First-principles data

PET-OMAD-S (machine-learned potential) predicts that RbCdAlBr6 (P312) has an incompressibility of 16 GPa. GGA-PBEsol gives cubic SrCaAgSb (F-43m) an incompressibility of 41 GPa. GGA-PBEsol predicts that LiLaNCl (R3m) has an incompressibility of 48 GPa. r2SCAN meta-GGA gives tetragonal Na<sub>2</sub>HgSnSe<sub>4</sub> (I-4) an incompressibility of 26 GPa. GGA-PBEsol predicts that trigonal Ca<sub>2</sub>MgTe<sub>3</sub> (P-3m1) has an incompressibility of 43 GPa. GGA-PBEsol predicts that rhombohedral ScAuTe<sub>2</sub> (R-3m) has an incompressibility of 42 GPa. HSE06+D3(BJ) predicts that Te4Sb3AsBr4 (Cm) has an incompressibility of 25 GPa. GGA-PBEsol predicts that Ti6TaMoGe4 (C2/m) has an incompressibility of 156 GPa. SevenNet-l3i5 (machine-learned potential) predicts that rhombohedral In<sub>2</sub>Al<sub>3</sub>As<sub>4</sub>Sb (R3m) has an incompressibility of 55 GPa. HSE06 hybrid DFT gives tetragonal MnRh<sub>2</sub>Al<sub>3</sub> (P4/mmm) (remark: doubtful) an incompressibility of 143 GPa. SevenNet-0 (machine-learned potential) predicts that tetragonal Cs<sub>2</sub>Ag<sub>2</sub>SeTe (P4mm) has an incompressibility of 22 GPa. PET-MAD-S 1.6 (machine-learned potential) gives LiSrAs (P4/nmm) an incompressibility of 41 GPa.